Calculated properties

Sc₄PtZnAlGa [R3m, rhombohedral]; r2SCAN; heat of formation -0.74 eV/atom
MgZrBi [P4/nmm, tetragonal]; SG4; heat of formation -0.41 eV/atom
K₂Ge₂H₄ICl [Pm, monoclinic]; r2SCAN; heat of formation -0.51 eV/atom
Cu₂HgIn₂Se₅ [Cm, monoclinic]; PBEsol; heat of formation -0.36 eV/atom
Sr₂Pt₃Ag₄ [Fmmm, orthorhombic]; PBEsol; heat of formation -0.41 eV/atom
PbPo [F-43m, cubic]; PET-MAD-S 1.6 (machine-learned potential); heat of formation -0.10 eV/atom
SrNiRuSn₂ [P4/nmm, tetragonal]; PET-OMat-S (machine-learned potential); heat of formation -0.26 eV/atom
Ba4YSbO8 [Cmmm]; PBEsol; heat of formation -2.73 eV/atom
Ga₄BAs₄Sb [R3m, rhombohedral]; MACE-MPA-0 (machine-learned potential); heat of formation -0.07 eV/atom
C8H4N2O2 [P21/c]; LDA (remark: doubtful: it includes the strain energy of another functional's geometry); heat of formation -0.23 eV/atom
Pd₂Al [P6₃/mmc, hexagonal]; PBEsol; heat of formation -0.78 eV/atom
SrCu₂F₆ [C2/m, monoclinic]; PBEsol; heat of formation -2.23 eV/atom